Simulation summary

Tl2Ge2O7 (P41212, no. 92) was studied in DFT (r2SCAN), where its density equals 7.75 g/cm³, its energy above competing phases equals 50 meV/atom and its cohesive energy equals 4.19 eV/atom.

Within DFT (r2SCAN), Sc4VCr7B8C4 (Amm2, no. 38) is found to have a density of 5.18 g/cm³, an energy above competing phases of 75 meV/atom, a cohesive energy of 5.69 eV/atom and a states at Fermi level of 0.40 per eV per atom.